Calculated properties

trigonal Te (No. 152), biaxial ε$_{∥}$ = +1.5%, (10-10) plane by GW (G0W0@PBE) => calculated E$_{g}$ 0.4 eV; vs measured: unstrained Te (P3121): band gap 0.33 eV (0 K)